Computed values

elementary step CH3CH(CH3)OH* → CH3CH(CH2)OH* + H* on Rh(111) precovered with 1.9 cyclopentadienyl groups per nm², lateral cell area: 1.57 nm²
functional: harmonic transition-state theory on r²SCAN+rVV10//rev-vdW-DF2
remark: the same calculation in rev-vdW-DF2 missed its lab check on clean surfaces' barriers; any barrier to entering the layer is left out; the slab's lower magnetic state isn't used; may be too fast, as any rise to the separated fragments isn't counted
log10 of the reactive uptake coefficient at 300 °C, excluding site blocking by the layer: -1.4

the reaction Ru(cymene)(chd)* → Ru(chd)* + cymene* on Ru(10-15) precovered with 5.9 CO per nm², 1.69 nm² cell, chd: 1,3-cyclohexadiene, cymene: p-cymene
functional: harmonic transition-state theory on rev-vdW-DF2
remark: this method missed its lab check on clean surfaces' barriers; the barrier may be too high, as the path starts above the reactants' lowest state; any barrier to entering the layer is left out; only an estimate, as no saddle converged; may be too fast, as any rise to the separated fragments isn't counted
log10 of the reactive uptake coefficient at 300 °C, excluding site blocking by the layer: 0.0

elementary step CH3CH2I* → CH3CHI* + H* on F-covered Mo(110) with 10.7 preadsorbed F atoms per nm², lateral cell area: 1.12 nm²
functional: harmonic transition-state theory on rev-vdW-DF2
remark: this method missed its lab check on clean surfaces' barriers; the layer has a lower arrangement that the search missed; the layer rearranges into a higher form than its reference, and a lower one may exist; any barrier to entering the layer is left out
log10 of the reactive uptake coefficient at 300 °C, excluding site blocking by the layer: -5.5

the reaction Si2H6* → 2 SiH3* on Ir(111) precovered with 2.5 Me-amd per nm², 1.61 nm² cell, Me-amd: N,N'-dimethylacetamidinate
functional: harmonic transition-state theory on rev-vdW-DF2
remark: this method missed its lab check on clean surfaces' barriers; the path may rise further; any barrier to entering the layer is left out; only an estimate, as no saddle converged
log10 of the reactive uptake coefficient at 300 °C, excluding site blocking by the layer: -5.4